Calculated properties

Within r2SCAN+U, tavorite FO4PV (at T = 600 K) is found to have a frequency at which the normalised accumulated lattice thermal conductivity for 100 nm crystallites reaches 50% of 99 1/cm and a frequency at which the normalised accumulated lattice thermal conductivity for 100 nm crystallites reaches 90% of 391 1/cm. SnTe4Zn2 in P-42m (at T = 600 K) was studied in r2SCAN+rVV10, where its frequency at which the normalised accumulated lattice thermal conductivity for 100 nm crystallites reaches 50% equals 38 1/cm and its frequency at which the normalised accumulated lattice thermal conductivity for 100 nm crystallites reaches 90% equals 70 1/cm. C14H12Co3N2O12 in P-1 (at T = 300 K) was studied in r2SCAN+rVV10, where its frequency at which the normalised accumulated lattice thermal conductivity for 100 nm crystallites reaches 50% equals 57 1/cm and its frequency at which the normalised accumulated lattice thermal conductivity for 100 nm crystallites reaches 90% equals 139 1/cm. AuLiS in Fddd (at T = 300 K) was studied in DFT-r2SCAN, where its frequency at which the normalised accumulated lattice thermal conductivity for 100 nm crystallites reaches 50% equals 37 1/cm and its frequency at which the normalised accumulated lattice thermal conductivity for 100 nm crystallites reaches 90% equals 119 1/cm. rocksalt BaS in Fm-3m (at T = 300 K) was studied in r2SCAN+rVV10, where its frequency at which the normalised accumulated lattice thermal conductivity for 100 nm crystallites reaches 50% equals 66 1/cm and its frequency at which the normalised accumulated lattice thermal conductivity for 100 nm crystallites reaches 90% equals 115 1/cm. As2CaHfO8 in I-4m2 (at T = 600 K) was studied in DFT-r2SCAN, where its frequency at which the normalised accumulated lattice thermal conductivity for 100 nm crystallites reaches 50% equals 81 1/cm and its frequency at which the normalised accumulated lattice thermal conductivity for 100 nm crystallites reaches 90% equals 275 1/cm. MoSeTe in R3m (at T = 600 K) was studied in r2SCAN+rVV10, where its frequency at which the normalised accumulated lattice thermal conductivity for 100 nm crystallites reaches 50% equals 69 1/cm and its frequency at which the normalised accumulated lattice thermal conductivity for 100 nm crystallites reaches 90% equals 117 1/cm. Within DFT-r2SCAN, Ca2NNbO3 in Cmc21 (at T = 600 K) is found to have a frequency at which the normalised accumulated lattice thermal conductivity for 100 nm crystallites reaches 50% of 88 1/cm and a frequency at which the normalised accumulated lattice thermal conductivity for 100 nm crystallites reaches 90% of 449 1/cm. Within DFT-r2SCAN, CaAl4O7 in C2/c (at 600 K) is found to have a frequency at which the normalised accumulated lattice thermal conductivity for 100 nm crystallites reaches 50% of 101 1/cm and a frequency at which the normalised accumulated lattice thermal conductivity for 100 nm crystallites reaches 90% of 500 1/cm. Within DFT-r2SCAN, FeTh2Se5 in C2/c (at 600 K) is found to have a frequency at which the normalised accumulated lattice thermal conductivity for 100 nm crystallites reaches 50% of 36 1/cm and a frequency at which the normalised accumulated lattice thermal conductivity for 100 nm crystallites reaches 90% of 98 1/cm. Ba2FeO6U in Fm-3m (at T = 600 K) was studied in r2SCAN+U, where its frequency at which the normalised accumulated lattice thermal conductivity for 100 nm crystallites reaches 50% equals 111 1/cm and its frequency at which the normalised accumulated lattice thermal conductivity for 100 nm crystallites reaches 90% equals 336 1/cm. Within r2SCAN+rVV10, VO(PO4) in P4/n (at 600 K) is found to have a frequency at which the normalised accumulated lattice thermal conductivity for 100 nm crystallites reaches 50% of 99 1/cm and a frequency at which the normalised accumulated lattice thermal conductivity for 100 nm crystallites reaches 90% of 425 1/cm.